Simulation summary

monoclinic GeNbO [P21] | DFT-r2SCAN | average volume per atom: 14 Å³/atom
orthorhombic GeB2Se5 [Cmcm] | r2SCAN+rVV10 | average volume per atom: 25 Å³/atom